DFT results

## ScAlIn$_{2}$O$_{6}$ (Cm)
SCAN results
remark: doubtful: the cell and its end members may not have kept one structure
energy of mixing from ScAl3O6 and ScIn3O6 in the Cm structure: 56.12 meV/atom

## ScAl$_{2}$InO$_{6}$ (Cm)
r²SCAN results
energy of mixing from ScAl3O6 and ScIn3O6 in the Cm structure: 29.07 meV/atom